First-principles data

## clean In2O3(111) surface of the bixbyite phase, ligand transfer O* + SOBr2 → O-SOBr* + Br*, which hands Br to a top In atom (originally bonded to 5 O), cell area 1.78 nm²
r2SCAN+rVV10 results
remark: not checked against measurements; the ligand ends on another atom
reaction energy from the separated reactants to the product, at the best site found: -2.96 eV